{"compound": "MgO2", "space_group": "Pa-3", "method": "HSEsol", "atomic volume [A^3/atom]": 9.2}
{"compound": "LiMg6CrO8", "space_group": "P4/mmm", "method": "r2SCAN+U", "atomic volume [A^3/atom]": 9.1}
{"compound": "SrAlPO", "space_group": "No. 186", "method": "r2SCAN", "atomic volume [A^3/atom]": 19.4}
{"compound": "LiAgO2", "space_group": "Pmmm", "method": "r2SCAN", "atomic volume [A^3/atom]": 12.1}
{"compound": "Y2Rh3Si2", "space_group": "No. 55", "method": "r2SCAN", "atomic volume [A^3/atom]": 17.3}
{"compound": "MnUF6", "space_group": "Fm-3m", "method": "r2SCAN+U", "atomic volume [A^3/atom]": 19.8}
{"compound": "EuPtSi", "space_group": "P-6m2", "method": "PBE", "atomic volume [A^3/atom]": 21.9}
{"compound": "HoTiO3Cl", "space_group": "No. 12", "method": "r2SCAN+rVV10", "atomic volume [A^3/atom]": 14.5}